## tetragonal YLaO2Te (I4mm), (100) slab, film thickness 8.0 Å
HSE06 results
ionization energy: 3.12 eV

## rhombohedral cesium tribromide (R-3m), (11-20) slab, film thickness 12.8 Å
LDA results
ionization energy: 6.48 eV

## monoclinic Zn2Cd3S5 (C2), (100) slab, film thickness 4.5 Å
HSE06 results
ionization energy: 6.84 eV

## tetragonal MoSc2O6 (P4_2/mnm), (001) slab, film thickness 18.5 Å
HISS results
ionization energy: 5.66 eV

## trigonal Ba3Se2Po (P-3m1), (10-10) slab, film thickness 4.1 Å
HISS+SOC results
ionization energy: 4.12 eV

## Cs2GeSeTe (P21/m), (010) surface, 8.8 Å film
MGGAC results
ionization energy: 3.45 eV

## rhombohedral Pb3Mg2S3Se2 (R3m), (11-20) slab, film thickness 4.0 Å
r2SCAN results
ionization energy: 5.49 eV

## rhombohedral TlKCl2 (R3m), (11-20) slab, film thickness 4.3 Å
PBEsol results
ionization energy: 5.48 eV